DFT results

* monoclinic HfO2 (P21/c), C on O's site next to Nb on Hf's site, in its lowest form at each charge: DD-r2SCAN (remark: not checked against measurements) double acceptor level (−1/−2) above Ev 5.42 eV, pressure coefficient of the (-1/-2) transition level relative to the valence band maximum 31 meV/GPa, pressure coefficient of the (-1/-2) transition level relative to the conduction band, as depth below the CBM -23 meV/GPa
* α-GaN, pair made of Fe incorporated on the Ga sublattice and a vacancy on the N sublattice, net spin moment: 5 μB for charge +3, 4 μB for charge +2, metastable defect configuration for charge +3: r²SCAN (remark: one charge would lose its carrier to a band; this method missed its lab check) triple donor level (+3/+2) above Ev -0.62 eV, triple donor level (+3/+2) below Ec 2.98 eV
* beta-Ga2O3 (C2/m), Sb on Ga's site, on the Ga site with 6 O neighbours at a mean 2.00 Å, net spin 1 μB at charge +1 and 0 μB at charge 0: r²SCAN (remark: one charge is never the lowest (negative U); this method missed its lab check) donor level (+1/0) above Ev 2.51 eV, donor level (+1/0) below Ec 0.51 eV
* HfZrO4 (Pc), Sc on Hf's site, net spin 1 μB at charge 0 and 0 μB at charge -1: HISS (remark: the same atoms are lower as another defect; the host itself traps this carrier about as well; this method missed its lab check) acceptor level (0/−1) above Ev 1.27 eV, acceptor level (0/−1) below Ec 5.23 eV